crystal, symmetry, case, theory, remark, result, experimental value
high-temperature clinoenstatite (MgSiO3), C2/c, +0.5% biaxial strain in the (010) plane, HSE06@PBE, -, "calculated direct gap E_g,dir 6.529 eV", "unstrained MgSiO3 (enstatite, Pbca): band gap = 8.8 eV (300 K, normal-incidence specular reflectance)"
hexagonal As1 Se2 Te2 Y1, "P-6m2, #187", -, r2SCAN+SOC, doubtful: it includes the strain energy of another functional's geometry, ΔE_f -0.6 eV per atom, -
rhombohedral Ag1 Br1 Cl1 Na1, "R3m, #160", -, PBE+D3, -, elastic stiffness c13 25.04 GPa; elastic stiffness c33 39.95 GPa; elastic stiffness c44 10.15 GPa, -
trigonal S1 Se1 Ti1, "P3m1, #156", keeping the HfSSe lattice, optB88-vdW, -, elastic stiffness c33 12.91 GPa; elastic stiffness c44 5.82 GPa, -
tetragonal RuCuAg intermetallic, "I4mm, #107", ε_biax = +0.5% in the (110) plane, GGA-PBEsol, -, unit cell dimension a 2.619 Å; unit-cell edge length c 12.11 Å; calculated density 10.89 g/cm³; mean NN distance 2.611 Å; smallest first-neighbour distance of silver 2.619 Å; distance from Ag to its farthest first-shell neighbor 2.874 Å, -
trigonal Al3 As1 P2, "P3m1, #156", -1.2% uniaxial deformation along [0001], MACE-MPA-0+D3(BJ) (machine-learned potential), -, V/N 21 Å3/atom, -
monoclinic ordered Sn0.5Ge0.5Te, "C2/m, #12", -, r²SCAN, -, smallest first-neighbour distance of tin 3.038 Å; distance from Sn to its farthest first-shell neighbor 3.255 Å, -
In3As2Sb, P2/m, -, PET-MAD-S 1.6 (machine-learned potential), -, ΔE_f -0.1 eV per atom, -